Formula & Symmetry & System & Functional & Remark & Result \\
\hline
NbRh$_2$ & Fd-3m & - & HSE12 & without LO-TO splitting & highest Γ-point phonon frequency 347 cm^-1 \\
AuPbBi & P3m1 & +2% biaxial strain in the (0001) plane & MS0 & - & density of states within about 0.2 eV of the Fermi energy 0.403 states/eV per atom; mean Fermi velocity ⟨v$_F$⟩ 9.176 10⁵ m/s; average in-plane stress (tensile positive) 1.058 GPa \\
BaMgSr$_2$Te$_4$ & P2/m & - & PBEsol & - & orientationally averaged effective hole mass (harmonic average) 0.299 m0; VRH shear modulus G 19.87 GPa; VRH Young's modulus 50.51 GPa; Poisson's ratio (Voigt–Reuss–Hill average) 0.271; aggregate compressional wave velocity V$_P$ 3.563 km s⁻¹ \\
C$_5$NNb$_6$ & P-31m & -1% biaxial strain parallel to (0001) & r2SCAN & - & lattice parameter a 5.303 angstrom; c 5.400 angstrom; calculated density 7.975 g/cm³; ⟨d$_{NN}$⟩ 2.218 angstrom; shortest center-to-vertex distance in the C coordination polyhedron 2.212 angstrom; longest C bond length in the first coordination shell 2.235 angstrom \\
AgTi & Pm-3m & fixed TiRu cell & AM05 & - & highest spin magnetic moment among all atomic sites 0.305 Bohr magnetons \\
Pt$_2$SnU & P6$_3$/mmc & +0.8% biaxial strain parallel to (0001) & r2SCAN & doubtful & average volume per atom 22 Å³ per atom \\
Ge$_2$PdPtZr$_2$ & Pmc2$_1$ & - & MACE-MPA-0 (machine-learned potential) & - & frequency of the lowest Γ-point optical mode (negative values denote imaginary frequencies) 74.64 cm^-1 \\
Rb4Te3Se & Pm & +1.5% biaxial strain in the (001) plane & r2SCAN & - & calculated band gap 1.2 eV \\
GeSi6C & Amm2 & - & HSE06 & - & calculated band gap 0.0 eV \\
CdHg2Zn2Se5 & R3m & R3m order with 25% unlike pairs & Stillinger-Weber (force field) & - & average volume per atom 26 Å³ per atom \\
ordered Hf$_{0.2}$Zr$_{0.8}$N & I4/mmm & - & PET-MAD-S 1.6 (machine-learned potential) & - & elastic tensor component C$_{44}$ 97.92 GPa; Poisson's ratio (Voigt–Reuss–Hill average) 0.241; aggregate compressional wave velocity V$_P$ 6.769 km s⁻¹; aggregate shear-wave velocity V$_S$ 3.952 km s⁻¹; θ$_D$ from elastic constants 569.1 K \\
Fe$_5$MnPt$_6$ & Cmmm & - & r2SCAN & not the ground state; without LO-TO splitting & highest Γ-point phonon frequency 261 cm^-1 \\